crystal; case; theory; remark; stable charge state at the VBM of Si0.5Ge0.5 [e]; q (EF at Si0.5Ge0.5 CBM) [e]
interstitial H near the interface of SiO2 on Si0.5Ge0.5(001) strained to Si; 5.6 Å into the amorphous SiO2 from interface 1, bonded to 1 O at charge +1, bonded to 1 Si at charge -1; HISS; "one site in one model; shallow levels aren't counted; its depth differs with its charge"; 1; -1